crystal; case; theory; remark; initial-state contribution to the O 1s binding energy shift from the average over O atoms in the defect-free film [eV]; initial-state O 1s core-level binding energy shift relative to the same atom in the defect-free structure [eV]
low-density a-InGaZnO4 (ρ = 5.53 g/cm³); "O atom (neighbours Ga at 1.86 Å (which has 4 O), Zn at 1.96 Å (4 O), Zn at 2.00 Å (4 O), Zn at 2.24 Å (4 O); 2.81 Å from the defect) at interstitial H (charge -1; as H on metal; nearest metals Zn at 1.6 Å, Ga at 2.0 Å, Zn at 3.0 Å, Zn at 3.1 Å and In at 3.2 Å)"; r2SCAN meta-GGA; "not checked against measurements; a learned potential made the glass; usually not the lowest form at this charge; without the cell's charged background, about 0.2 eV higher per unit of positive charge; with the core hole its sign may differ"; 0.26; -0.54